Computed values

At the PBEsol level, P_C in TiNb₂C₂ [C2/c] (sublattice concentration 1/12) shows a density of states within about 0.4 eV of the Fermi energy of 0.528 states/eV per atom.
At the r2SCAN level, Ge_Si in Ti₃SiO [Cmcm] (sublattice concentration 1/6) shows a density of states within about 0.4 eV of the Fermi energy of 0.474 states/eV per atom.